| formula | space group | system | theory | remark | atomic volume [Å³ per atom] |
|---|---|---|---|---|---|
| barium strontium iron selenide Ba3SrFe2Se9 | P3m1, trigonal | at 6 GPa | r²SCAN | not the ground state | 24.9 |
| zirconium aluminum cadmium carbide Zr4AlCdC2 | P-6m2, hexagonal | - | GGA-PBEsol | - | 17.4 |